Q: What does LAK on r²SCAN geometries give for a Ga atom (bonded to 4 O; 3.59 Å from the defect) at interstitial H (charge -1; as H on metal; nearest metals Zn at 1.7 Å, In at 1.9 Å, Ga at 2.9 Å, In at 3.1 Å and Ga at 3.5 Å) in melt-quenched amorphous InGaZnO4 (quench rate 270 K/ps) (remark: such values missed their lab check; a learned potential made the glass; usually not the lowest form at this charge; includes a lasting rearrangement of the glass; the sign means little, as η is near 1)?
A: The quadrupole interaction constant C_Q of the ⁷¹Ga nucleus is -12.8 MHz.